{"compound": "CaSrSb", "space_group": "I4/mmm, #139", "system": "F interstitial (F_i)", "method": "r2SCAN+rVV10", "binding energy of one added F atom [eV]": 5.76, "volume that one added F atom takes up [Å³]": -7.6, "change of the cell's net moment with one F atom added [μB]": 0.00}